Computed values

HSE06-D3(BJ)//r2SCAN+rVV10 run on α-quartz SiO2(10-10) with 7.6 vicinal silanols per nm², etch step (*O)3SiF + HF(g) → (*O)2SiF2 + *OH (HF breaking the Si-O back bond, with a neighbouring group of the surface as the proton's relay), 1.31 nm² cell (remark: r2SCAN+rVV10 missed its lab check on barriers) finished: E_a (from the adsorbed state) = 1.89 eV, transition-state energy relative to the separated reactants = 1.24 eV, E_a (reverse) = 1.54 eV